Within PBEsol on HSE06 geometries, Sc_Hf in baddeleyite-type HfO2 (charge +1, spin 1, about C1 symmetry, nucleus: Sc with 7 O at 2.11 to 2.21 Å, part of the defect, 2.16 Å from the atom with the most spin) (remark: not checked against measurements; a lower, rearranged state exists) is found to have a ⁴⁵Sc quadrupolar coupling constant CQ of 7.45 MHz.

Sc_Zr in baddeleyite (ZrO2) (charge +1, spin 1, about C1 symmetry, nucleus: Sc with 7 O at 2.10 to 2.22 Å, part of the defect, 2.16 Å from the atom with the most spin) was studied in r2SCAN on HSE06 geometries (remark: not checked against measurements; a lower, rearranged state exists; the sign means little, as η is near 1), where its ⁴⁵Sc quadrupolar coupling constant CQ equals 8.76 MHz.

Within PBEsol on HSE06 geometries, Fe_Ga–Sc_Ga in alpha-GaN (charge +1, spin 2, about C1 symmetry, nucleus: Sc with 4 N at 2.04 to 2.13 Å, part of the defect, 3.2 Å from the atom with the most spin) (remark: not checked against measurements) is found to have a ⁴⁵Sc quadrupolar coupling constant CQ of -7.51 MHz.

Within HSE06, Sc_Hf–Sc_Hf in HfZrO4 in Pc (polar orthorhombic phase, Hf and Zr in alternate (001) planes, charge -1, spin 1/2, about C1 symmetry, nucleus: Sc with 7 O at 2.06 to 2.30 Å, part of the defect, 2.25 Å from the atom with the most spin) (remark: not checked against measurements; this charge is never the stable one) is found to have a ⁴⁵Sc quadrupolar coupling constant CQ of 14.1 MHz and an asymmetry parameter of the electric-field-gradient (EFG) tensor of 0.43.

Within HSE06, Li_Al–Sc_Al in w-AlN (charge 0, spin 1, about Cs symmetry, nucleus: Sc with 5 N at 2.02 to 2.88 Å, part of the defect, 4.42 Å from the atom with the most spin) (remark: not checked against measurements) is found to have a ⁴⁵Sc quadrupolar coupling constant CQ of -16.6 MHz and an asymmetry parameter of the electric-field-gradient (EFG) tensor of 0.48.